Computed values

Crystal; Symmetry; Method; V/N [Å³/atom]
orthorhombic YVB4; Cmmm, No. 65; DFT-r2SCAN; 10
orthorhombic Ni3Be2Zn; Cmmm, No. 65; DFT-r2SCAN; 10